{"compound": "HfTaTi2N4", "space_group": "Pmmm", "method": "MS1", "near-Fermi-level density of states (DOS, window half-width ≈ 0.2 eV) [states/eV per atom]": 0.388}